Computed values

- monoclinic F16GeSiSr4 (C2/m): HSE computed energy gap 7.97 eV